Y4Zr3ScP4 (space group C2/m) was studied in MACE-MPA-0 (machine-learned potential), where its shear modulus (Hill average) equals 53.11 GPa, its Young's modulus (Hill average) equals 133.9 GPa, its highest zone-centre vibration of the computed cell equals 246.8 cm⁻¹, its energy of mixing from YScP and YZrP in the I4/mmm structure equals 6.197 meV/atom, its Poisson's ratio (Hill average) equals 0.261 and its longitudinal speed of sound in a polycrystal equals 5.536 km/s.
Within PBEsol, CsKWO₂F₄ (space group Cm) is found to have a shear modulus (Hill average) of 6.72 GPa, a Young's modulus (Hill average) of 17.46 GPa, a highest zone-centre vibration of the computed cell of 858.2 cm⁻¹, an energy of mixing from Cs2WO2F4 and K2WO2F4 in the C2/m structure of 8.965 meV/atom, a Poisson's ratio (Hill average) of 0.300 and a longitudinal speed of sound in a polycrystal of 2.227 km/s.
W₄GaGe (space group P4/mmm) was studied in MACE-MPA-0 (machine-learned potential), where its shear modulus (Hill average) equals 93.30 GPa, its Young's modulus (Hill average) equals 250.1 GPa, its elastic constant C11 equals 368.8 GPa, its elastic constant C12 equals 211.9 GPa, its elastic constant C13 equals 206.1 GPa and its elastic constant C33 equals 361.3 GPa.
Within MACE-MPA-0 (machine-learned potential), Sr₂IBr₃ (space group P4̄m2) is found to have a shear modulus (Hill average) of 5.28 GPa, a Young's modulus (Hill average) of 14.90 GPa, an elastic constant C11 of 37.16 GPa, an elastic constant C12 of 32.87 GPa, an elastic constant C13 of 12.27 GPa and an elastic constant C33 of 57.57 GPa.